DFT results

Within r2SCAN, InGaTe5 (space group I-4) (remark: doubtful: it includes the strain energy of another functional's geometry) is found to have an energy relative to the composition-weighted average of Ga2Te5 and In2Te5 in their I4/m forms of 4.819 meV per atom.